Computed values

| Compound | Space group | Functional | Result |
|---|---|---|---|
| triclinic CuS2O6F2 | P-1 | r²SCAN+rVV10 shifted to the HSE06 gap | refractive index at 20° from [001] at a wavelength of 589 nm 1.51; n(589 nm) at 55° from the b axis 1.59; n(589 nm) at 22° from the a axis 1.63 |
| triclinic thallium cobalt iron fluoride (TlCoFeF6) | P-1 | r²SCAN+U shifted to the HSE06 gap | n(589 nm) at 52° from the b axis 1.65; n(589 nm) at 12° from the a axis 1.67; refractive index at 49° from [001] at a wavelength of 589 nm 1.67 |